Simulation summary

| Compound | Case | Theory | Remark | Eel(reactant complex) − Eel(separated reactants) [kJ/mol] | Electronic energy of adduct IM1 with respect to the separated reactants [kJ/mol] | ZPE-uncorrected electronic energy of TS2 relative to separated reactants, Si-F forming plus H transfer [kJ/mol] | Electronic energy of the second intermediate (adduct) relative to the isolated reactants [kJ/mol] | ΔEel(TS3, Si–C cleavage + H transfer) vs. separated reactants [kJ/mol] | Eel(product complex) − Eel(separated reactants) [kJ/mol] |
|---|---|---|---|---|---|---|---|---|---|
| the aqueous cleavage of the Si-C bond of SiF3-C6H5 (a cluster model of a low-k film, as made or after a plasma) by HF2⁻ | 3 further explicit waters, etchant at 1 mol/L, associative path | ωB97M-V/SMD//B3LYP-D4 | this method missed its lab check | -28.9 | -81.0 | -54.5 | -77.6 | 9.5 | -179.8 |